{"formula": "Pt5PbSi", "sg": "P4/mmm, No. 123", "case": "Ga-on-Si substitution, substituted fraction x = 1/4", "xc": "r2SCAN", "lattice parameter a [Å]": 4.001, "cell length c [Å]": 7.237, "mean distance between the dopant and its 8 nearest neighbours [Å]": 2.513, "volumetric strain based on volume per atom [%]": 0.611}
{"formula": "Hf3PtS8", "case": "neutral Hf monovacancy (site 1 of 2) in a sheet, 36-atom host supercell, chemical potentials taken from the elemental phases", "xc": "PET-OMat-S (machine-learned potential)", "ΔEf [eV]": 8.56}